Simulation summary

* ZrTi4N2 [R-3m], neutral missing Zr atom (v_Zr), relative to the pure elements, supercell of 28 atoms: MACE-MPA-0 (machine-learned potential) (remark: doubtful: the cell, or its vacuum, may be too small for this result) formation energy 1.74 eV